First-principles data

Formula; Symmetry; Case; Method; Calculated VBM–CBM gap [eV]
MgSc2SiO6; R3, #146; -; HISS; 7.56
Hf3Si2; P4/mbm, #127; biaxial ε_∥ = -0.5%, (001) plane; HSE12s+SOC; 0.00